| compound | space group | theory | energy of formation [eV per atom] |
|---|---|---|---|
| RbLi2CaSe4 | I4mm | PET-OMat-S (machine-learned potential) | -1.16 |